Calculated properties

Q: What does r2SCAN give for the (10-14) facet of LuZrN2 (lutetium zirconium nitride) (R-3m)?
A: The work function is 1.9 eV.

Q: What does r²SCAN+D4 give for the (100) facet of alpha-germanium monosulfide?
A: The surface energy σ is 0.2 J/m2.